{"compound": "AgCu₅Sn₂", "space_group": "Pmm2, #25", "system": "neutral v_Cu center (site 3 of 3), vs. pure elements, 32 atoms/cell", "method": "DFT-PBEsol", "formation energy [eV]": 0.2}
{"compound": "(112̄0) NiAgIn₃ surface", "space_group": "P3m1, #156", "system": "7.0-Å-thick slab", "method": "DFT-PBE", "surface energy [J/m²]": 0.6}
{"compound": "Sr₃AsCl₃", "space_group": "Pm3̄m, #221", "system": "neutral Hᵢ center, 28-atom host supercell", "method": "DFT-PBEsol", "largest shift of a host atom [Å]": 0.128}
{"compound": "(100) alpha-niobium subcarbide surface", "space_group": "Pnma, #62", "system": "21.7-Å-thick slab", "method": "DFT-PBEsol", "density of states within about 0.2 eV of the Fermi level [states/eV per atom]": 0.525}
{"compound": "Fe3Co2", "system": "(0001) film, about 8 Å thick ({111} on the underlying cubic axes)", "method": "DFT-PBE", "net magnetic moment [μB per atom]": 2.3}
{"compound": "Bi₂Sb₂SeTe₅", "space_group": "Cm, #8", "system": "sheet, thickness of 2 layers", "method": "PBE+D3", "remark": "doubtful", "ionization potential [eV]": 4.7}
{"compound": "(110) alpha-tin(II) sulfide surface", "space_group": "Pnma, #62", "system": "5.7-Å-thick slab", "observed": "SnS (Pnma): electron affinity = 3.65 eV (single crystal, 300 K, XPS and IPES)", "method": "DFT-PBE", "electron affinity [eV]": 4.3}
{"compound": "ordered MgSe₀.₇₅Te₀.₂₅", "space_group": "P3m1, #156", "system": "neutral v_Te center, vs. pure elements, 32 atoms/cell", "method": "DFT-r2SCAN", "remark": "doubtful: it includes the strain energy of another functional's geometry", "formation energy [eV]": 3.5}